First-principles data

With PBE0, we obtain for cubic HfVF₆ (hafnium vanadium fluoride) in Fm3̄m, no. 225 a net magnetic moment of 0.00 μB per atom.